Calculations on Cu6MgAl in P-6m2 with PBEsol yield a lowest optical phonon frequency at Γ (imaginary shown as negative) of 106.2 cm⁻¹, a basal-plane ρe-ph at 300 K of 6.012 micro-ohm cm, a phonon-limited electrical resistivity ρc at 300 K of 3.787 micro-ohm cm, an electron-phonon coupling parameter of 0.235 and an electron mean free path λ (300 K) of 20.04 nm.